Calculated properties

Mo((CH₃)₃CN)2(N(CH₃)₂)2* → Mo((CH₃)₃CN)2(N(CH₃)₂)* + N(CH₃)₂* step on Mo(321) with a preadsorbed CO layer of 5.4 nm⁻², 1.67 nm² surface supercell by rev-vdW-DF2 (remark: the barrier may be far too high, as the path may not begin at the reactant's lowest pose) → Mo-N bond length in the transition state (breaking bond) 2.73 Å, absolute value of the transition-state imaginary frequency, frozen slab 41 cm^-1, Bader charge on the adsorbate in the transition state (net) -1.62 e, E_ZPE(TS) − E_ZPE(IS) -0.04 eV